Calculated properties

Q: What does AM05 give for delafossite copper aluminum oxide (R-3m, #166) (+1% uniaxial strain parallel to [0001])?
A: The theoretical smallest direct gap is 2.498 eV.

Task: estimate the PBEsol0 result for Ag2AlBS4 (I-4, #82) (-1.5% biaxial strain parallel to (001)).
Answer: theoretical smallest direct gap 4.036 eV